We ran DFT (r2SCAN) on NbVCo10 [C2/m] (remark: doubtful) and found that its density is 8.915 g/cm³, its mean distance to the nearest neighbour is 2.460 Å, its lattice constant a is 7.065 Å, its lattice constant b is 7.104 Å, its lattice constant c is 5.721 Å and its β of the conventional cell is 107.9 °.

We ran hybrid DFT (HSE06) on SrMgZn2HF7 [Amm2] and found that its density is 4.012 g/cm³, its mean distance to the nearest neighbour is 2.029 Å, its lattice constant a is 6.555 Å, its lattice constant b is 6.817 Å, its lattice constant c is 6.977 Å and its mean distance from F to its 2 nearest neighbours is 2.052 Å.

We ran DFT (PBEsol) on NbCoPd [Imm2] and found that its density is 10.12 g/cm³, its mean distance to the nearest neighbour is 2.571 Å, its mean distance from Pd to its 12 nearest neighbours is 2.770 Å and its mean distance from Co to its 12 nearest neighbours is 2.732 Å.

When CsKBe2Br6 [Cm] is calculated with hybrid DFT (HSE06), the density is 3.224 g/cm³, the mean distance to the nearest neighbour is 2.429 Å, the lattice constant a is 14.92 Å, the lattice constant b is 7.479 Å, the lattice constant c is 6.181 Å and the β of the conventional cell is 90.04 °.